Simulation summary

| compound | space group | method | result |
|---|---|---|---|
| Ta2Y4Si3C3 | C2/c | r²SCAN | Bader partial charge averaged over Y sites 1.68 e; Bader partial charge averaged over Ta sites 1.52 e; Bader partial charge averaged over Si sites -1.17 e; Bader partial charge averaged over C sites -2.08 e |
| Ir2Co3 | R-3m | r²SCAN | Bader partial charge averaged over Co sites 0.27 e; Bader partial charge averaged over Ir sites -0.40 e |
| InCuPr | P-62m | r²SCAN | bulk modulus B0 72 GPa |
| Sc2RhPuO8 | Cmmm | r2SCAN+U | average volume per atom 12.2 Å³/atom |
| Ni6SiB2 | Immm | r²SCAN | heat of formation -0.35 eV/atom |
| ZnSr2As2 | Ibam | r2SCAN+rVV10 | energy above the hull (EAH) 0.0 meV per atom; cohesive energy 3.50 eV/atom; crystallographic density Dx 4.88 g/cm^3 |
| TaAc2LiS6 | R-3 | r2SCAN shifted to the HSE06 gap | static refractive index n(0) 2.83; clamped-ion dielectric permittivity ε(∞) 8.04; index of refraction n for 589 nm light 3.63; Δn (long-wavelength limit) 0.039; birefringence at 589 nm 0.543; direct-transition absorption onset at α = 1 × 10⁴ cm⁻¹ 1.92 eV |
| InRhLa2 | Pnma | r²SCAN | perceptual lightness L* 75; a* -1; b* 1; CIELAB chroma C* 1 |
| In6MgCa2 | P-3m1 | r²SCAN | heat of formation -0.37 eV/atom |
| GaRh4La2Sb3 | P-4m2 | r²SCAN | average QTAIM atomic volume of La 22.0 Å3; average QTAIM atomic volume of Rh 21.0 Å3; average QTAIM atomic volume of Ga 15.7 Å3; average QTAIM atomic volume of Sb 22.0 Å3 |
| AlMgLa2N | P4/mmm | r²SCAN | unscreened Drude plasma frequency ħω_p 2.32 eV; minimum unscreened plasma energy over polarizations 2.17 eV; lowest plasmon excitation energy 10.17 eV; solar absorptance αs (opaque) 49 %; visible light transmittance of a 10 nm film 28 %; hyperbolic bandwidth 0.00 eV |
| K7Pt4(CN)16·6H2O | P-1 | r2SCAN+rVV10 | calculated band gap Eg 0.00 eV |